Simulation summary

Formula	Space group	System	Functional	Remark	Result
alpha-Al2O3	#167	Ca_Al-Si_Al complex, charge +2, spin 1, about C1 symmetry, nucleus: Si with 6 O at 1.80 to 1.84 Å, part of the defect, 5.28 Å from the atom with the most spin	HSE06	the isotropic part lacks core polarization	²⁹Si isotropic hf coupling (Axx + Ayy + Azz)/3 0.22 MHz; anisotropic part b of the silicon-29 hyperfine interaction (where A∥ = a + 2b) -0.09 MHz
α-cristobalite SiO2(101) at a single-silanol coverage of 4.9 groups/nm²	-	etch step (*NH)Si(CH3)3 + HF(g) → *NH2 + SiF(CH3)3(g) (HF breaking the last Si-N back bond), in-plane cell area of 1.63 nm²	r²SCAN+rVV10	-	length of the newly formed N–H bond in the product 1.02 angstrom
amorphous Ga-Zn mixed oxide with a molar Ga-to-Zn ratio of 2:1	-	O atom (bonded to 2 Ga and 1 Zn; 3.20 Å from the defect) at interstitial H (charge +1; as a hydroxyl; nearest metals Ga at 2.3 Å, Ga at 2.4 Å, Ga at 2.6 Å, Zn at 2.6 Å and Zn at 3.0 Å)	r2SCAN	not checked against measurements; a learned potential made the glass; without the cell's charged background, about 0.2 eV higher per unit of positive charge; with the core hole its sign may differ	initial-state contribution to the O 1s binding energy shift from the average over O atoms in the defect-free film 0.42 eV; initial-state O 1s core-level binding energy shift relative to the same atom in the defect-free structure 0.13 eV
Ru2Al3	I4/mmm	interstitial O next to a vacancy of Al, vacancy on the 2a Al site	PBEsol + defect scattering theory	not checked against measurements; only metastable, as the same atoms are lower as a pair	Δρ0,avg/c in the dilute limit 52.3 μΩ cm per at.%
amorphous InGaZnO4 of low density (4.75 g/cm³)	-	In atom (neighbours O at 2.05, 2.12 and 2.15 Å; nearest metal Zn at 3.04 Å; 3.51 Å from the defect) with the most spin in its sphere at an O vacancy holding one H (charge 0; as H on metal; the missing O was bonded to 1 Ga and 2 Zn; nearest metals Ga at 1.7 Å, Zn at 2.8 Å, Zn at 2.8 Å, In at 3.0 Å and In at 3.6 Å)	LAK on r²SCAN geometries	not checked against measurements; a learned potential made the glass; the isotropic part lacks core polarization; this form is never the stable one in HSE06	isotropic hyperfine parameter a for In-115 6971 MHz; smallest-magnitude eigenvalue of the In-115 hyperfine matrix 6859 MHz; principal ¹¹⁵In hyperfine coupling constant of intermediate magnitude 6862 MHz; strongest principal hyperfine coupling to the indium-115 nucleus 7192 MHz
the reaction SiClN(C(CH3)(NCH3))(CH3)* → Me-amd* + SiCl* on Sc/Si-terminated ScSi(010) (axes c < a < b)	-	Me-amd: N,N'-dimethylacetamidinate	RPBE//rev-vdW-DF2	the barrier may be far too high, as the path may not begin at the reactant's lowest pose	intrinsic activation energy of the surface step, from the adsorbed reactant 0.24 eV
ferroelectric o-phase (Pca21) ZrO2 (111) layer between two grounded Ru (0001) contacts	-	6 cation planes thick, hcp Ru strained to fit the film, abrupt single-domain model, polarization counted from cubic fluorite, with 1 O removed for each outermost cation at its top interface, polarized away from the top interface	TASK on r²SCAN+rVV10 geometries	not checked against measurements	electric field in the film perpendicular to the interfaces (positive in the polarisation direction) 3.1 MV/cm
fourth intermediate in the aqueous cleavage of the Si-O bond of SiF3-OSiH3 (a cluster model of SiO2) by OH⁻	-	4 further explicit waters, etchant at 1 mol/L, associative path; at this point: adduct	B3LYP-D4/C-PCM	-	silicon–oxygen separation along the bond to the leaving group 2.013 angstrom
unsupported 6-cation-layer Hf0.5Zr0.5O2 (001) slab cleaved from the monoclinic P21/c phase	-	Hf and Zr on alternating planes, each surface covered with 3 H2O per 27 Å² cell	r²SCAN+rVV10	not checked against measurements; some molecules are loosely bound and turn easily; sensitive to the arrangement of H	ECoN in cation layer 6 (numbered from the side with the higher vacuum level) 7.1
reaction CoCp(CO)2* → CoCp(CO)* + CO* on Si-terminated CoSi2(111) precovered with 3.4 (Cp) per nm²	-	A = 1.49 nm²	harmonic transition-state theory on RPBE//rev-vdW-DF2	the barrier may be far too high, as the path may not begin at the reactant's lowest pose; the layer rearranges into a higher form than its reference, and a lower one may exist; the search may have missed a lower arrangement of the layer; may be too fast, as any rise to the separated fragments isn't counted; the reactant is unbound in this method, so this means little	log10 kf(200 °C) in s⁻¹ -16.3; log10 kf(300 °C) in s⁻¹ -11.6; log10 kf(400 °C) in s⁻¹ -8.3
amorphous In-Zn mixed oxide with a molar In-to-Zn ratio of 2:1	-	O atom (bonded to 3 In and 1 Zn; 3.75 Å from the defect) at an O vacancy (charge +2; the missing O was bonded to 4 In; nearest metals In at 2.4 Å, In at 2.4 Å, In at 2.7 Å, In at 2.9 Å and Zn at 3.6 Å)	HSE06 on r²SCAN geometries	such values missed their lab check; a learned potential made the glass	¹⁷O quadrupolar coupling constant C_Q 3.39 MHz
third intermediate in the aqueous cleavage of the Si-N bond of Si(NH2)(OH)2-NH2 (a cluster model of silicon nitride) by HF with HCl	-	3 further explicit waters, etchant at 1 mol/L, its parts already together, associative path; at this point: adduct	ωB97M-V/SMD//B3LYP-D4	-	Wiberg bond order between the central Si and the leaving N 0.47; charge of the central Si in Knizia's intrinsic atomic orbital scheme 1.90 e; q_IAO(leaving N) -0.77 e; Si-F Wiberg bond order (new bond) 0.58
I2* dissociation into 2 I* on the Al/Rh-terminated RhAl(110) surface	-	-	r²SCAN+rVV10//rev-vdW-DF2	the same calculation in rev-vdW-DF2 missed its lab check; no saddle, as the path falls straight to the products; a reactant or product has no intact minimum	apparent barrier along the proposed path, referenced to the gas-phase reactant -1.68 eV
amorphous In-Zn mixed oxide with a molar In-to-Zn ratio of 1:3	-	O atom (bonded to 4 Zn; 3.32 Å from the defect) at an O vacancy holding one H (charge -1; as H on metal; the missing O was bonded to 3 In and 1 Zn; nearest metals Zn at 1.8 Å, In at 1.9 Å, Zn at 2.0 Å, In at 2.8 Å and In at 3.7 Å)	LAK on r²SCAN geometries	such values missed their lab check; a learned potential made the glass; it may ionize in a larger cell; metals trap two of the electrons, and in HSE06 such forms are almost never as stable as charge +1; includes a lasting rearrangement of the glass	¹⁷O quadrupolar coupling constant C_Q 1.77 MHz
amorphous Ga-Zn mixed oxide with a molar Ga-to-Zn ratio of 1:1	-	Ga atom (neighbours O at 1.82, 1.84, 1.85 and 1.86 Å; nearest metal Ga at 2.80 Å; 2.42 Å from the defect) at interstitial H (charge +1; as a hydroxyl; nearest metals Ga at 2.4 Å, Zn at 2.6 Å, Ga at 2.7 Å, Zn at 2.9 Å and Ga at 3.1 Å)	r2SCAN	not checked against measurements; a learned potential made the glass; without the cell's charged background, about 0.2 eV higher per unit of positive charge; with the core hole its sign may differ	initial-state contribution to the Ga 1s binding energy shift from the average over Ga atoms in the defect-free film -0.01 eV; initial-state Ga 1s core-level binding energy shift relative to the same atom in the defect-free structure 0.35 eV
the reaction HI* → H* + I* on Ru(0001) precovered with 1.9 chd per nm²	-	1.59 nm² cell, chd: 1,3-cyclohexadiene	r²SCAN+rVV10//rev-vdW-DF2	the same calculation in rev-vdW-DF2 missed its lab check on clean surfaces' barriers; the clean surface's value is doubtful; the saddle is mainly another motion than the bond's breaking; the clean surface's cell may differ in width	ΔΔE_TS (covered − clean, each vs. gas phase) 0.20 eV